Q: What does r²SCAN give for Ba5Sr4Mg (space group P4/mmm)?
A: The calculated band gap is 0.00 eV.